Simulation summary

formula & symmetry & case & functional & remark & result \\
\hline
Ta5CrC6 & P-1 & - & r2SCAN & - & lattice constant a 3.143 Å; lattice constant b 6.246 Å; lattice constant c 6.999 Å \\
UV2O6 & C2/m & - & PBEsol & - & lattice constant a 9.868 Å; lattice constant b 3.677 Å; lattice constant c 6.721 Å; density 6.921 g/cm³; mean distance to the nearest neighbour 1.929 Å; β of the conventional cell 120.9 ° \\
CoPt2Cu2 & R-3m & - & PBEsol & - & lattice constant a 2.670 Å; lattice constant c 31.43 Å; density 14.79 g/cm³; mean distance to the nearest neighbour 2.557 Å; shortest distance between two atoms 2.484 Å \\
fluorite-type In$_{2}$Au & - & Mg-on-In substitution (Mg$_{\mathrm{In}}$), 1 of 16 replaced & r2SCAN & - & lattice constant a 6.546 Å; mean distance from the doped site to its 4 nearest neighbours 2.801 Å; change in volume per atom -1.234 % \\
Sn$_{3}$Ir$_{2}$Ti$_{3}$ & P-62m & Nb-on-Ti substitution (Nb$_{\mathrm{Ti}}$), 1 of 9 replaced & r2SCAN & - & lattice constant a 7.449 Å; lattice constant c 2.976 Å; mean distance from the doped site to its 12 nearest neighbours 2.914 Å; change in volume per atom 0.486 % \\
SrBaLi$_{2}$P$_{2}$ & C2/m & - & PBEsol & - & lattice constant a 7.648 Å; lattice constant b 4.416 Å; lattice constant c 8.189 Å; density 3.611 g/cm³; mean distance to the nearest neighbour 2.782 Å; mean distance from Sr to its 12 nearest neighbours 3.172 Å \\
PdK$_{2}$O$_{2}$ & Cmc2$_{1}$ & - & r2SCAN & - & lattice constant a 3.134 Å; lattice constant b 11.04 Å; lattice constant c 9.541 Å \\
MoCu2Al6 & P-3m1 & Fe substituting for Mo, 1 in 4 & r2SCAN & - & lattice constant a 3.985 Å; lattice constant c 10.74 Å; mean distance from the doped site to its 8 nearest neighbours 2.610 Å; change in volume per atom -0.203 % \\
SbAsS$_{3}$ & Pnma & Hg-on-Sb substitution (Hg$_{\mathrm{Sb}}$), 1 of 8 replaced & r2SCAN+D3(BJ) & doubtful: the cells may differ in a second way, such as a distortion that only some of them made, so their differences needn't come from the stated change & lattice constant a 11.39 Å; lattice constant b 3.728 Å; lattice constant c 11.17 Å; change in volume per atom 0.679 % \\
Sc$_{4}$Ba$_{3}$O$_{9}$ & R-3m & Ti-on-Sc substitution (Ti$_{\mathrm{Sc}}$) (site 2 of 2), 1 of 12 replaced & HSE06 & - & lattice constant a 5.770 Å; lattice constant c 23.74 Å; mean distance from the doped site to its 6 nearest neighbours 2.065 Å; change in volume per atom -0.602 % \\
hexagonal HfB$_{2}$ & - & Fe-on-Hf substitution (Fe$_{\mathrm{Hf}}$), 1 of 8 replaced & r2SCAN & - & lattice constant a 3.114 Å; lattice constant c 3.439 Å; mean distance from the doped site to its 12 nearest neighbours 2.466 Å; change in volume per atom -2.328 % \\
Mo$_{3}$WSTe$_{7}$ & P1 & Bi-on-Te substitution (Bi$_{\mathrm{Te}}$) (site 7 of 7), 1 of 28 replaced & r2SCAN+rVV10 & - & lattice constant a 3.496 Å; lattice constant b 6.022 Å; lattice constant c 14.57 Å; mean distance from the doped site to its 3 nearest neighbours 2.862 Å; change in volume per atom 0.080 % \\
HgCdSe$_{2}$ & P3m1 & - & r2SCAN & - & lattice constant a 4.357 Å; lattice constant c 21.33 Å \\
Al$_{5}$GaSb$_{6}$ & R3 & - & HSE06 & - & lattice constant a 7.528 Å; lattice constant c 21.47 Å \\
CuTa & P4/nmm & - & r2SCAN & - & lattice constant a 2.797 Å; lattice constant c 7.589 Å; density 13.68 g/cm³; mean distance to the nearest neighbour 2.613 Å; shortest distance between two atoms 2.484 Å \\
Al$_{3}$GaInSb$_{5}$ & R3m & - & r2SCAN & - & lattice constant a 4.416 Å; lattice constant c 54.08 Å \\
Cd1 Cl2 S1 Sn1 & Cmcm & Se-for-Cl substitution, on 1 of 12 sublattice sites & r2SCAN+rVV10 & - & lattice constant a 3.975 Å; lattice constant b 12.91 Å; lattice constant c 9.537 Å; mean distance from the doped site to its 3 nearest neighbours 2.763 Å; change in volume per atom -0.833 % \\
anti-CdI2-type Ti$_{2}$O & P-3m1 & Au-on-Ti substitution (Au$_{\mathrm{Ti}}$), 25% Au substitution & r2SCAN & - & lattice constant a 3.004 Å; lattice constant c 5.350 Å; mean distance from the doped site to its 3 nearest neighbours 2.730 Å; change in volume per atom 15.15 % \\
Fe$_{6}$B$_{2}$Ge & Immm & C-on-B substitution (C$_{\mathrm{B}}$) (next to 1 B and 8 Fe), 1 of 8 replaced & PBEsol & - & lattice constant a 6.605 Å; lattice constant b 6.946 Å; lattice constant c 7.558 Å; mean distance from the doped site to its 9 nearest neighbours 2.063 Å; change in volume per atom -0.620 % \\
Ni$_{4}$La$_{2}$SbAs$_{3}$ & P-4m2 & Ga-on-Sb substitution (Ga$_{\mathrm{Sb}}$), 1 of 4 replaced & r2SCAN & - & lattice constant a 4.261 Å; lattice constant c 9.692 Å; mean distance from the doped site to its 4 nearest neighbours 2.415 Å; change in volume per atom -1.291 % \\
β-HgS & - & Ga-on-Hg substitution (Ga$_{\mathrm{Hg}}$), 1 of 27 replaced & r2SCAN & - & lattice constant a 5.922 Å; mean distance from the doped site to its 4 nearest neighbours 2.330 Å; change in volume per atom -0.412 % \\
TiTaAlC & P-6m2 & V substituting for Ti, 1 in 8 & r2SCAN & - & lattice constant a 3.048 Å; lattice constant c 13.81 Å; mean distance from the doped site to its 3 nearest neighbours 2.038 Å; change in volume per atom -0.811 % \\
Al$_{5}$P$_{4}$Sb & R3m & As-on-P substitution (As$_{\mathrm{P}}$) (site 1 of 4), 1 of 12 replaced & r2SCAN & - & lattice constant a 3.975 Å; lattice constant c 48.88 Å; mean distance from the doped site to its 4 nearest neighbours 2.462 Å; change in volume per atom 0.714 % \\
Sn$_{2}$Zn$_{2}$PAs$_{3}$ & C2 & Si-on-P substitution (Si$_{\mathrm{P}}$), 1 of 4 replaced & r2SCAN & - & lattice constant a 13.08 Å; lattice constant b 5.810 Å; lattice constant c 5.796 Å; mean distance from the doped site to its 4 nearest neighbours 2.479 Å; change in volume per atom 0.315 % \\